With WC, we obtain for antiperovskite AlLa₃C a DOS within ~0.4 eV of EF of 0.826 states/eV per atom.

With vdW-DF-C09, we obtain for Ti₆Cd₂LiC₃ in Cm a DOS within ~0.4 eV of EF of 0.709 states/eV per atom.